Simulation summary

Compound; System; Method; Remark; E_ads before reaction (negative = bound) [eV]; Reaction energy from the separated reactants to the product [eV]
Si(100)-(2×1):H with one H on each dimer atom; etch step (*Si)2(*SiH)SiH + H2(g) → (*Si)2SiH2 + *SiH2 (H2 breaking the Si-Si dimer bond), 1.18 nm² cell; r2SCAN+rVV10; not checked against measurements; -0.03; -0.21